Calculated properties

KCr(SO₄)₂ (C2/m)
functional: HSE06
strongest infrared line in HSE06: 1033 cm⁻¹
strength of the strongest infrared line in HSE06: 2954 km/mol per formula unit
strength per volume of all the infrared lines in HSE06: 55.52 km/mol per Å³
share of the strongest infrared line in the strength of all, in HSE06: 32 %
highest vibration at Γ, without the longitudinal shift, in HSE06: 1318 cm⁻¹

HgCd₂Te₂Se (I-4m2)
functional: HSE06
strongest infrared line in HSE06: 120 cm⁻¹
strength of the strongest infrared line in HSE06: 303 km/mol per formula unit
strength per volume of all the infrared lines in HSE06: 4.68 km/mol per Å³
share of the strongest infrared line in the strength of all, in HSE06: 33 %
highest vibration at Γ, without the longitudinal shift, in HSE06: 162 cm⁻¹